Computed values

Formula  Space group  System  Theory  Remark  Result
cadmium zirconate (CdZrO$_{3}$)  Pnma  -  DFT (PBEsol)  -  atomic volume 12.5 A^3/atom
A15 Mo$_{3}$Al  -  +1% uniaxial strain along [111]  MACE-MPA-0 (machine-learned potential)  -  atomic volume 15.4 A^3/atom
HfSi3C4  Amm2  Pm order  GFN1-xTB (tight binding)  -  atomic volume 12.5 A^3/atom
LaAuAl  C2/m  -  HSEsol  without LO-TO splitting  ω$_{max}$(Γ) 302 cm⁻¹